DFT results

reaction NiCp(NO)* + H* → Ni(NO)* + CpH* on Ni-terminated δ-Ni2Si(100) (axes b < a < c) by harmonic transition-state theory on r2SCAN+rVV10//rev-vdW-DF2 (remark: the same calculation in rev-vdW-DF2 missed its lab check on barriers; an adsorbate's ring lies on the surface, and has nearly left its metal; the saddle is only one stage's, and another may be higher; DFT didn't follow the whole path) → log10 of the forward rate constant in site⁻¹ s⁻¹ at 200 °C and unit coverages 6.6, log10 of the forward rate constant in site⁻¹ s⁻¹ at 300 °C and unit coverages 7.6, log10 of the forward rate constant in site⁻¹ s⁻¹ at 400 °C and unit coverages 8.4
reaction Rh(Me-amd)(CO)2* → Rh(CO)2* + Me-amd* on Rh(111) precovered with 10.2 O per nm², 1.57 nm² cell, Me-amd: N,N'-dimethylacetamidinate by harmonic transition-state theory on optB88-vdW//rev-vdW-DF2 (remark: the same calculation in rev-vdW-DF2 missed its lab check on clean surfaces' barriers; DFT didn't follow the whole path; may be too fast, as any rise to the separated fragments isn't counted) → base-10 logarithm of the forward reaction rate constant in s⁻¹ at 200 °C 1.8, base-10 logarithm of the forward reaction rate constant in s⁻¹ at 300 °C 3.7, base-10 logarithm of the forward reaction rate constant in s⁻¹ at 400 °C 5.1, common logarithm of the reaction probability per surface collision from the gas phase at 300 °C, layer blocking not included -0.7
the reaction acac* → CH3C(CH)O* + CH3CO* on Al-terminated NiAl(100), acac: acetylacetonate by harmonic transition-state theory on r2SCAN+rVV10//rev-vdW-DF2 (remark: the same calculation in rev-vdW-DF2 missed its lab check on barriers; the barrier may be too low, as DFT didn't follow the whole path) → base-10 logarithm of the forward reaction rate constant in s⁻¹ at 200 °C 10.4, base-10 logarithm of the forward reaction rate constant in s⁻¹ at 300 °C 11.1, base-10 logarithm of the forward reaction rate constant in s⁻¹ at 400 °C 11.5, log₁₀(k_−1/s⁻¹), reverse step, per site with θ = 1 for each reacting adsorbate, T = 300 °C 4.1
surface step MoCl$_5$* + Si* → MoCl$_4$* + SiCl* on an Mo(321) slab carrying 5.4 preadsorbed Si atoms per nm², 1.11 nm² surface supercell by harmonic transition-state theory on RPBE//rev-vdW-DF2 (remark: an adsorbed state may be short-lived; it may split as it lands; a lower minimum lies just before the saddle; may be too fast, as any rise to the separated fragments isn't counted) → log10 of the forward rate constant in site⁻¹ s⁻¹ at 200 °C and unit coverages 12.5, log10 of the forward rate constant in site⁻¹ s⁻¹ at 300 °C and unit coverages 12.4, log10 of the forward rate constant in site⁻¹ s⁻¹ at 400 °C and unit coverages 12.4
the reaction AlH2(CH3)* → AlH(CH3)* + H* on Al/Ru-terminated RuAl(110) by harmonic transition-state theory on rev-vdW-DF2 (remark: this method missed its lab check on barriers; a bond is so stretched that an adsorbate may be little more than its pieces) → base-10 logarithm of the forward reaction rate constant in s⁻¹ at 200 °C 12.4, base-10 logarithm of the forward reaction rate constant in s⁻¹ at 300 °C 12.5, base-10 logarithm of the forward reaction rate constant in s⁻¹ at 400 °C 12.5
reaction Ru(tmm)(CO)3* → Ru(CO)3* + tmm* on Ru(0001) precovered with 7.5 CO per nm², 1.59 nm² cell, tmm: trimethylenemethane by harmonic transition-state theory on rev-vdW-DF2 (remark: this method missed its lab check on clean surfaces' barriers; a lower path may have been missed; only an estimate, as no saddle converged; may be too fast, as any rise to the separated fragments isn't counted) → base-10 logarithm of the forward reaction rate constant in s⁻¹ at 200 °C 0.9, base-10 logarithm of the forward reaction rate constant in s⁻¹ at 300 °C 3.0, base-10 logarithm of the forward reaction rate constant in s⁻¹ at 400 °C 4.5, common logarithm of the reaction probability per surface collision from the gas phase at 300 °C, layer blocking not included 0.0
the reaction Ir(hfac)(CO)2* → Ir(hfac)(CO)* + CO* on Ir(111) precovered with 11.2 Al per nm², 1.61 nm² cell, hfac: hexafluoroacetylacetonate by harmonic transition-state theory on rev-vdW-DF2 (remark: this method missed its lab check on clean surfaces' barriers; the surface itself rearranges; it may split as it lands; the search may have missed a lower arrangement of the layer; may be too fast, as any rise to the separated fragments isn't counted) → base-10 logarithm of the forward reaction rate constant in s⁻¹ at 200 °C 3.1, base-10 logarithm of the forward reaction rate constant in s⁻¹ at 300 °C 4.8, base-10 logarithm of the forward reaction rate constant in s⁻¹ at 400 °C 5.9
step NH$_2$* + O* → NH* + OH* on the η2-CuAl(001) surface terminated by Al/Cu (setting b < c < a) by harmonic transition-state theory on rev-vdW-DF2 (remark: this method missed its lab check on barriers) → log10 of the forward rate constant in site⁻¹ s⁻¹ at 200 °C and unit coverages 2.6, log10 of the forward rate constant in site⁻¹ s⁻¹ at 300 °C and unit coverages 4.4, log10 of the forward rate constant in site⁻¹ s⁻¹ at 400 °C and unit coverages 5.6, log₁₀(k_−1/s⁻¹), reverse step, per site with θ = 1 for each reacting adsorbate, T = 300 °C 10.1